* [CeF₃(H₂O)₃](aq), spin-1/2 octahedral complex: B3LYP-D4/C-PCM with 12 explicit outer waters average Ce–F bond length 2.273 Å, mean Ce–O(water) bond distance 2.594 Å, number of hydrogen bonds accepted from the solute by outer-shell water molecules 6, number of solute–outer water hydrogen bonds with the solute as acceptor 4
* gaseous MoS, name: molybdenum monosulfide: ωB97X-D3(BJ) q_Hirshfeld(Mo) 0.34 e, q_Hirshfeld(S) -0.34 e, Hirshfeld spin density on Mo 4.05, Hirshfeld spin density on S -0.05
* Sc_Al–V_N complex at the 180° (213̄0) domain wall in wurtzite AlN, IDB* with kinks 2.5 u.c. apart, migration step = shift of the existing kinks, q = +1, r1 = (0.333, 0.667, 0), r2 = (0.333, 0.667, 0.5) (fractional, nonpolar parent cell), A_wall = 82 Å² per defect: r²SCAN on r²SCAN+rVV10 geometries (remark: not checked against measurements; uncorrected for its images' field, which can attract the wall) Eb (wall step through the defect, easier direction) 0.605 eV, harder-direction activation barrier for a domain-wall step across the defect 0.623 eV, maximum cumulative energy rise as the domain wall passes the defect, easier direction 1.241 eV, Ea for domain-wall motion past the defect (overall, hard direction) 1.581 eV
* Ca3Hg2 (P4/mbm), r2SCAN structure: HSE06 Sharvin conductance per unit area through the (001) plane 0.461 ×10¹⁵ S/m², Sharvin conductance per unit area through the (100) plane 0.438 ×10¹⁵ S/m², Sharvin conductance per unit area through the (110) plane 0.451 ×10¹⁵ S/m², Sharvin conductance per unit area through the (101) plane 0.489 ×10¹⁵ S/m², Sharvin conductance per unit area through the (111) plane 0.498 ×10¹⁵ S/m²
* gas-phase reaction NbF5(SMe2) → NbF5 + Me2S: ωB97M-V//PBE0-D3(BJ) (remark: not checked against measurements) BDE_298 86.9 kJ mol⁻¹, Gibbs free energy of reaction at 298 K and 1 bar 41 kJ mol⁻¹, Gibbs free energy of reaction at 500 K and 1 bar 8 kJ mol⁻¹, Gibbs free energy of reaction at 700 K and 1 bar -23 kJ mol⁻¹
* atomic Cl adsorbed on bare Pd(111), coverage 0.95 per nm²: vdW-DF2 (remark: the same calculation in r2SCAN+rVV10 missed its lab check) E_slab+ads − E_slab − E_ads,free -2.74 eV, adsorption energy relative to ½ Cl₂ -1.60 eV
* rutile SnO2 (P42/mnm), interstitial Au: DD-RSH-CAM (remark: a lower state may be missing; spin-orbit coupling matters here, and is left out; less sure for a partly filled d or f shell; the host's gap may be too wide; this method missed its lab check) triple donor level (2+/3+) above Ev 2.23 eV, triple donor level (2+/3+) below Ec 1.91 eV, double donor level (1+/2+) above Ev 2.51 eV, double donor level (1+/2+) below Ec 1.63 eV
* c-Si, interstitial carbon atom complexed with an interstitial nitrogen atom, charge 0, Cs symmetry, atom: the defect's C, with 3 Si as neighbours: r²SCAN on-site force constant along the stiffest axis (all other atoms fixed) 44.8 eV/Å², intermediate principal value of the onsite force-constant tensor Φii (all other atoms clamped) 17.9 eV/Å², minimum principal value of the onsite force-constant tensor Φii (all other atoms clamped) 4.41 eV/Å²
* β-Si3N4 (P63/m), Mg on Si's site, in its lowest form at each charge: r²SCAN (remark: the supercell may bias an open shell's anisotropy; not checked against measurements) algebraically smallest eigenvalue of Pij, the elastic dipole tensor, in the 0 charge state (positive if the crystal expands) 12.1 eV, intermediate principal elastic dipole component, charge 0 (sign convention: positive = expansive) 14.4 eV, P1 in the 0 charge state (elastic dipole principal values ordered P1 ≥ P2 ≥ P3, positive for dilatation of the crystal) 20.0 eV
* the gas-phase dissociative ionization e⁻ + GaMe(OH)2 → GaMe(OH) + OH⁺ + 2 e⁻: ωB97M-V//ωB97X-D3(BJ) (remark: not checked against measurements) thermochemical onset at 0 K 17.42 eV
* pair of neutral K and Au atoms in vacuum, lowest state found, E(AB) − E(A) − E(B): scalar-relativistic LDA (remark: not checked against measurements) pair interaction energy at an interatomic distance of 0.7 Å 671.1 eV, pair interaction energy at an interatomic distance of 0.8 Å 397.4 eV, pair interaction energy at an interatomic distance of 0.9 Å 241.8 eV, pair interaction energy at an interatomic distance of 1 Å 151.4 eV, pair interaction energy at an interatomic distance of 1.1 Å 96.78 eV, pair interaction energy at an interatomic distance of 1.2 Å 62.36 eV
* the reaction RuO3(OH)* → RuO4* + H* on Ru(10-11): harmonic transition-state theory on optB88-vdW//rev-vdW-DF2 (remark: the same calculation in rev-vdW-DF2 missed its lab check on barriers; the barrier may be far too high, as the path may not begin at the reactant's lowest pose) log10 of the reverse rate coefficient in s⁻¹ per surface site at 300 °C, for unit coverages of the reacting species 0.5
* reaction of H₂O₂ with SiH(OH)(SiH₃)(OSiH₃) in water to give H₂O and Si(OH)₂(SiH₃)(OSiH₃), undissociated species, c = 1 mol/L, pure H2O as implicit solvent only: ωB97M-V/C-PCM//B3LYP-D4 (remark: checked against only a few measurements) change in Gibbs energy on reaction at 25 °C -447.9 kJ mol⁻¹
* bulk solid phase of LiF (Fm-3m), etch reaction LiF(s) + 2 pyridine(g) → LiF(py)2(g) (py = pyridine): rev-vdW-DF2//r²SCAN+rVV10 (remark: only r2SCAN+rVV10 has a lab check's verdict) overall reaction energy per removed atom 1.05 eV
* H interstitial in 2:2:1 (In:Ga:Zn) amorphous In-Ga-Zn oxide, in charge state -1, bonded as H–O(In)3 with O–In distances 2.17, 2.26, 2.46 Å, next O 1.82 Å from H: r²SCAN (remark: a learned potential made the glass; this method's wavenumbers just missed their lab check) harmonic O–H bond-stretching wavenumber 3269 cm^-1, d(O–H) 0.988 Å, net atomic charge of H from Bader analysis 0.60 e
* amorphous Ga-Zn oxide (Ga:Zn = 5:1), Ga atom (neighbours O at 1.85, 1.87, 1.87 and 1.91 Å; H at 2.02 Å; nearest metal Ga at 3.07 Å; 2.02 Å from the defect) at interstitial H (charge 0; as H on metal; nearest metals Ga at 2.0 Å, Ga at 2.4 Å, Ga at 2.9 Å, Ga at 3.0 Å and Ga at 3.0 Å): HSE06 on r²SCAN geometries (remark: a learned potential made the glass; this method's Ga and In couplings were 30 to 70% too small in two measured radicals; the isotropic part lacks core polarization; this form is never the stable one in HSE06) Ga-69 isotropic HFCC -64.5 MHz, ⁶⁹Ga hyperfine tensor eigenvalue closest to zero -38.1 MHz, intermediate-magnitude principal component of the gallium-69 hyperfine interaction -76.4 MHz, ⁶⁹Ga hyperfine principal value (largest in magnitude) -78.9 MHz